Calculated properties

According to r2SCAN+rVV10, an F atom (bonded to C; one of 6 alike) of intact adsorbed hexafluoroacetylacetone (enol) on bare Pd(111) slab (coverage 0.95 per nm²) has a F–C bond length of 1.35 angstrom and a vertical distance above the highest heavy atom of the adsorbate-free surface of 2.9 angstrom.